Simulation summary

Compound	Symmetry	System	Functional	Remark	Magnetic moment per atom [μB/atom]
Fe3RuW2	Ama2	(010) biaxial strain, ε = +1%	PW91	doubtful	0.3
HfO4V	P21/c	keeping the TiVO4 lattice	DFT-PBEsol	-	0.2
CMn2ReSn	P4/mmm	(001) biaxial strain, ε = -0.5%	DFT-PBEsol	-	0.5
Co5IrMoW	Amm2	-	DFT-r2SCAN	-	0.5
EuGa2S2Se2	Pm	(001) biaxial strain, ε = +3%	DFT-PBE	-	1.0
Hf5MnSb2	I4/mcm	-	DFT-PBE	-	0.1
ordered MnSe0.25Te0.75	P4mm	-	vdW-DF-cx	not the ground state	0.8
MoVSe4	P-6m2	-	rev-vdW-DF2	-	0.1